Simulation summary

crystal, system, method, remark, result
Ge–O scission by OH⁻(aq) in the Ge(OH)3-OSiH3 cluster representing the oxide of SiGe, "+1 explicit H2O, [etchant] = 1 M, associative route", ωB97M-V/SMD//B3LYP-D4, "this method missed its lab check; with so few waters the separated reactants lie too high, so the etchant seems too reactive", "reactant complex (RC) electronic energy relative to infinitely separated reactants -89.8 kJ mol⁻¹; relative electronic energy of TS1 (Ge–O formation and 2 H transfers, separated reactants taken as zero) -57.0 kJ mol⁻¹; electronic energy of INT (adduct) relative to infinitely separated reactants -116.8 kJ mol⁻¹; Eel(TS2, Ge–O cleavage) − Eel(separated reactants) -84.3 kJ mol⁻¹; ΔE_elec of the product complex vs. separated reactants -91.4 kJ mol⁻¹"
aqueous-phase scission of the tantalum–oxygen bond in TaO(OH)2-OTaO(OH)2 (a molecular model for Ta2O5) by HF, "2 extra explicit H2O, [etchant] = 1 M, incoming ligand coordinates to the metal first", ωB97M-V/SMD//B3LYP-D4, "this method missed its lab check; includes the metal's uptake of water; the metal may hold too few waters; forms with a further bridge, which can be much lower, were left out", reactant complex (RC) electronic energy relative to infinitely separated reactants -97.0 kJ mol⁻¹; electronic energy of the first saddle point (Ta–F bond making with H transfer) relative to the separated-reactant asymptote -100.8 kJ mol⁻¹; electronic energy change from separated reactants to the intermediate in which the metal has gained a ligand other than water and the bond is still intact -167.5 kJ mol⁻¹; ΔE_elec of the product complex vs. separated reactants -115.0 kJ mol⁻¹
Si–C bond cleavage in the low-k organosilicate cluster model Si(OH)2F–CH3 by OH⁻ with N(CH3)4⁺ in aqueous solution, "3 more waters included explicitly, 1 mol dm⁻³ etchant with its components already associated, proceeds associatively", ωB97M-V/SMD//B3LYP-D4, this method missed its lab check, "reactant complex (RC) electronic energy relative to infinitely separated reactants -88.7 kJ mol⁻¹; relative electronic energy of TS1 (Si–O bond forming, separated reactants = 0) -40.8 kJ mol⁻¹; electronic energy of INT (adduct) relative to infinitely separated reactants -76.6 kJ mol⁻¹; electronic energy of TS2 (Si-C bond cleavage and H transfer) relative to the separated reactants 50.6 kJ mol⁻¹; ΔE_elec of the product complex vs. separated reactants -168.0 kJ mol⁻¹"
aqueous-phase HF attack that cleaves the Sn–O bond of the Sn-silicate model cluster SnF3-OSi(OH)3, "3 extra explicit H2O, [etchant] = 1 M, incoming ligand coordinates to the metal first", ωB97M-V/SMD//B3LYP-D4, "this method missed its lab check; includes the metal's uptake of water; the metal may hold too few waters; forms with a further bridge, which can be much lower, were left out", "reactant complex (RC) electronic energy relative to infinitely separated reactants -175.0 kJ mol⁻¹; relative electronic energy of TS1 (Sn–F bond forming, separated reactants = 0) -133.9 kJ mol⁻¹; electronic energy of the first intermediate (bond intact, new non-water ligand on the metal) relative to the separated reactants -199.1 kJ mol⁻¹; electronic energy ΔE of the second TS (transfer of H) measured from the separated reactants -185.3 kJ mol⁻¹; electronic energy of the second intermediate (bond intact, new non-water ligand on the metal) relative to separated reactants -189.0 kJ mol⁻¹; electronic energy of TS3 (Sn-O bond cleavage) relative to the separated reactants -148.5 kJ mol⁻¹"
H3O⁺-promoted hydrolysis of the Si–N bond of the Si3N4 model cluster Si(OH)3-NHSiH3 in water, "1 M etchant, no further explicit water, associative path", ωB97M-V/SMD//B3LYP-D4, "this method missed its lab check; with so few waters the separated reactants lie too high, so the etchant seems too reactive", "reactant complex (RC) electronic energy relative to infinitely separated reactants -69.2 kJ mol⁻¹; electronic energy of INT (adduct) relative to infinitely separated reactants -79.2 kJ mol⁻¹; Eel(TS2, Si–N cleavage) − Eel(separated reactants) -15.8 kJ mol⁻¹; ΔE_elec of the product complex vs. separated reactants -132.6 kJ mol⁻¹"
the aqueous oxidation of the Ge-Si bond of GeH(SiH3)(OH)-SiH3 (a cluster model of SiGe) by peracetic acid with HF, "3 further explicit waters, etchant at 1 mol/L, its parts already together, multistep oxidation", ωB97M-V/SMD//B3LYP-D4, this method missed its lab check, "reactant complex (RC) electronic energy relative to infinitely separated reactants -39.3 kJ mol⁻¹; relative electronic energy of TS1 (Si–O formation and 3 H transfers, separated reactants taken as zero) 10.9 kJ mol⁻¹; electronic energy of the intact-bond intermediate relative to the reactant asymptote 4.6 kJ mol⁻¹; electronic energy of the second transition state relative to the separated reactants (Ge-O forms, Ge-Si breaks, O-O breaks and 3 H transfers) 21.0 kJ/mol; ΔE_elec of the product complex vs. separated reactants -503.6 kJ mol⁻¹"
the aqueous cleavage of the Si-C bond of SiF3-CH2Si(OH)3 (a cluster model of SiC or SiCO) by HF, "3 further explicit waters, etchant at 1 mol/L, associative path", ωB97M-V/SMD//B3LYP-D4, this method missed its lab check, "reactant complex (RC) electronic energy relative to infinitely separated reactants -35.9 kJ mol⁻¹; electronic energy of the first saddle point (Si–F bond making with H transfer) relative to the separated-reactant asymptote -26.5 kJ mol⁻¹; electronic energy of INT (adduct) relative to infinitely separated reactants -56.5 kJ mol⁻¹; electronic energy of the second transition state relative to the separated reactants (Si-O forms, Si-C breaks and H transfer) 78.5 kJ/mol; ΔE_elec of the product complex vs. separated reactants -148.7 kJ mol⁻¹"
"cleavage of the Si–C bond in Si(CH3)(OH)2-CH3, a molecular model of low-k organosilicate glass, by the F⁻ ion in water", "3 extra explicit H2O, [etchant] = 1 M, associative pathway", ωB97M-V/SMD//B3LYP-D4, this method missed its lab check, "reactant complex (RC) electronic energy relative to infinitely separated reactants -49.0 kJ mol⁻¹; relative electronic energy of TS1 (Si–F bond forming, separated reactants = 0) -0.2 kJ mol⁻¹; electronic energy of INT (adduct) relative to infinitely separated reactants -8.9 kJ mol⁻¹; electronic energy of TS2 (Si-C bond cleavage and H transfer) relative to the separated reactants 106.8 kJ mol⁻¹; ΔE_elec of the product complex vs. separated reactants -120.0 kJ mol⁻¹"
aqueous-phase scission of the titanium–oxygen bond in Ti(OH)F2-OTi(OH)3 (a molecular model for TiO2) by H3PO4, "3 extra explicit H2O, [etchant] = 1 M, incoming ligand coordinates to the metal first", ωB97M-V/SMD//B3LYP-D4, "this method missed its lab check; includes the metal's uptake of water; the metal may hold too few waters; forms with a further bridge, which can be much lower, were left out", "reactant complex (RC) electronic energy relative to infinitely separated reactants -110.0 kJ mol⁻¹; relative electronic energy of TS1 (Ti–O bond forming, separated reactants = 0) -102.3 kJ mol⁻¹; electronic energy of the first intermediate (bond intact, new non-water ligand on the metal) relative to the separated reactants -148.0 kJ mol⁻¹; second-transition-state electronic energy ΔE measured from the isolated reactants (Ti–O bond making) -120.2 kJ mol⁻¹; electronic energy of the second intermediate (bond intact, new non-water ligand on the metal) relative to separated reactants -147.5 kJ mol⁻¹; ΔE‡ of TS3 for 2 H transfers, measured from the separated reactants -86.7 kJ mol⁻¹"
the aqueous cleavage of the Si-O bond of Si(OH)3-OSi(NH2)3 (a cluster model of silicon oxynitride) by water, "3 further explicit waters, in pure water, associative path", ωB97M-V/SMD//B3LYP-D4, this method missed its lab check, "reactant complex (RC) electronic energy relative to infinitely separated reactants -59.8 kJ mol⁻¹; relative electronic energy of TS1 (Si–O bond forming, separated reactants = 0) -5.8 kJ mol⁻¹; electronic energy of INT1 (adduct) relative to the isolated reactants -9.8 kJ mol⁻¹; electronic energy of the transition state involving 2 hydrogen transfers (TS2) referenced to the infinitely separated reactants 16.7 kJ mol⁻¹; electronic energy change on forming the second intermediate (an adduct) from the isolated reactants -30.3 kJ mol⁻¹; electronic energy of TS3 (Si-O bond cleavage) relative to the separated reactants -8.1 kJ mol⁻¹"
F⁻-induced Zr–O bond scission in the ZrO2 model cluster Zr(OH)3-OZr(OH)3 in water, "with 1 additional explicit H₂O, etchant 1 mol/L, path beginning with the incoming ligand binding to the metal", ωB97M-V/SMD//B3LYP-D4, "this method missed its lab check; includes the metal's uptake of water; the metal may hold too few waters; with so few waters the separated reactants lie too high, so the etchant seems too reactive; forms with a further bridge, which can be much lower, were left out", "reactant complex (RC) electronic energy relative to infinitely separated reactants -96.9 kJ mol⁻¹; relative electronic energy of TS1 (Zr–F bond forming, separated reactants = 0) -80.0 kJ mol⁻¹; electronic energy of the first intermediate (bond intact, new non-water ligand on the metal) relative to the separated reactants -148.0 kJ mol⁻¹; electronic energy ΔE of the second TS (transfer of H) measured from the separated reactants -81.4 kJ mol⁻¹; electronic energy of the second intermediate (bond intact, new non-water ligand on the metal) relative to separated reactants -148.4 kJ mol⁻¹; electronic energy of TS3 (Zr-O bond cleavage) relative to the separated reactants -93.8 kJ mol⁻¹"
attack by H2F3⁻(aq) on the SiON model cluster Si(NH2)(OH)2-OSiH3 with rupture of the Si–O bond, "3 extra explicit H2O, [etchant] = 1 M, associative pathway", ωB97M-V/SMD//B3LYP-D4, this method missed its lab check, "reactant complex (RC) electronic energy relative to infinitely separated reactants -79.0 kJ mol⁻¹; relative electronic energy of TS1 (Si–F bond forming, separated reactants = 0) -65.1 kJ mol⁻¹; electronic energy of INT1 (adduct) relative to the isolated reactants -125.0 kJ mol⁻¹; Eel(TS2) − Eel(separated reactants) for Si-F bond formation and H transfer -85.9 kJ mol⁻¹; electronic energy change on forming the second intermediate (an adduct) from the isolated reactants -111.9 kJ mol⁻¹; TS3 electronic energy (H transfer, vs. free reactants) -109.5 kJ mol⁻¹"
"aqueous oxidation of the Ge-Si bond of Ge(OH)-Si at a corner of a ten-atom cage cut from silicon and capped with H, as on a (111) face, with Si elsewhere (a cluster model of SiGe) by HO2⁻", "microsolvated by 3 additional H2O, c(etchant) = 1 mol/L, oxidation in multiple steps", ωB97M-V/SMD//B3LYP-D4, this method missed its lab check, "reactant complex (RC) electronic energy relative to infinitely separated reactants -48.1 kJ mol⁻¹; relative electronic energy of TS1 (Si–O bond forming, separated reactants = 0) -30.7 kJ mol⁻¹; electronic energy of the intact-bond intermediate relative to the reactant asymptote -68.3 kJ mol⁻¹; electronic energy of the second transition state relative to the separated reactants (Ge-O forms, Ge-Si breaks and O-O breaks) -36.6 kJ/mol; ΔE_elec of the product complex vs. separated reactants -478.0 kJ mol⁻¹"
"SiH(OH)2-GeH3 + ClO⁻ reaction in aqueous solution (Si–Ge bond oxidation, SiGe cluster model)", "microsolvated by 3 additional H2O, c(etchant) = 1 mol/L, oxidation in multiple steps", ωB97M-V/SMD//B3LYP-D4, this method missed its lab check, "reactant complex (RC) electronic energy relative to infinitely separated reactants -58.3 kJ mol⁻¹; relative electronic energy of TS1 (Si–O bond forming, separated reactants = 0) -38.7 kJ mol⁻¹; electronic energy of INT (adduct) relative to infinitely separated reactants -48.0 kJ mol⁻¹; electronic energy of the second transition state relative to the separated reactants (Ge-O forms, Si-Ge breaks and O-Cl breaks) -34.7 kJ/mol; ΔE_elec of the product complex vs. separated reactants -528.5 kJ mol⁻¹"
"Ge-Si bond oxidation by H2O2 + HF in water (SiGe, cluster model GeH3-SiH3)", "extra explicit H2O: 3, etchant: 1 M and preassociated, oxidation: multistep", ωB97M-V/SMD//B3LYP-D4, this method missed its lab check, "reactant complex (RC) electronic energy relative to infinitely separated reactants -16.8 kJ mol⁻¹; electronic energy of the intact-bond intermediate relative to the reactant asymptote 63.6 kJ mol⁻¹; electronic energy of the second transition state relative to the separated reactants (Ge-O forms, Ge-Si breaks, O-O breaks and 2 H transfers) 86.3 kJ/mol; ΔE_elec of the product complex vs. separated reactants -459.8 kJ mol⁻¹"
aqueous HCl etching of the Hf–O bond of Hf(OH)3-OAl(OH)2(H2O) (cluster model of doped/mixed HfO2), "direct reaction with 1 M pre-associated etchant without forming an adduct, 3 extra explicit solvent waters", ωB97M-V/SMD//B3LYP-D4, "this method missed its lab check; includes the metal's uptake of water; the metal may hold too few waters; forms with a further bridge, which can be much lower, were left out", reactant complex (RC) electronic energy relative to infinitely separated reactants -174.9 kJ mol⁻¹; electronic energy of the transition state relative to the separated reactants (Hf-Cl forms and Hf-O breaks) -137.4 kJ/mol; ΔE_elec of the product complex vs. separated reactants -165.3 kJ mol⁻¹
aqueous cleavage of the Si-O bond of Si(GeH3)3-OH (a cluster model of SiGe) by OH⁻, "3 extra explicit H2O, [etchant] = 1 M, associative pathway", ωB97M-V/SMD//B3LYP-D4, this method missed its lab check, reactant complex (RC) electronic energy relative to infinitely separated reactants -82.4 kJ mol⁻¹; electronic energy of the first saddle point (Si–O bond making with H transfer) relative to the separated-reactant asymptote -24.7 kJ mol⁻¹; electronic energy of INT (adduct) relative to infinitely separated reactants -69.2 kJ mol⁻¹; electronic energy of TS2 (Si-O bond cleavage and H transfer) relative to the separated reactants -36.1 kJ mol⁻¹; ΔE_elec of the product complex vs. separated reactants -81.5 kJ mol⁻¹
Si–Cl bond-breaking reaction in water between HF and the Si(SiH3)3–Cl cluster model of halogen-etched Si, "2 extra explicit H2O, [etchant] = 1 M, associative pathway", ωB97M-V/SMD//B3LYP-D4, this method missed its lab check, reactant complex (RC) electronic energy relative to infinitely separated reactants -23.1 kJ mol⁻¹; electronic energy of the first saddle point (Si–F bond making with H transfer) relative to the separated-reactant asymptote -18.6 kJ mol⁻¹; electronic energy of INT (adduct) relative to infinitely separated reactants -39.0 kJ mol⁻¹; electronic energy of TS2 (Si-Cl bond cleavage and H transfer) relative to the separated reactants -4.3 kJ mol⁻¹; ΔE_elec of the product complex vs. separated reactants -50.6 kJ mol⁻¹
attack by H2PO4⁻(aq) on the SiON model cluster Si(NH2)2(OH)-OSiH3 with rupture of the Si–O bond, "3 extra explicit H2O, [etchant] = 1 M, associative pathway", ωB97M-V/SMD//B3LYP-D4, this method missed its lab check, reactant complex (RC) electronic energy relative to infinitely separated reactants -54.3 kJ mol⁻¹; electronic energy of the first saddle point (Si–O bond making with H transfer) relative to the separated-reactant asymptote -40.6 kJ mol⁻¹; electronic energy of INT (adduct) relative to infinitely separated reactants -109.5 kJ mol⁻¹; electronic energy of TS2 (Si-O bond cleavage and H transfer) relative to the separated reactants -37.3 kJ mol⁻¹; ΔE_elec of the product complex vs. separated reactants -45.4 kJ mol⁻¹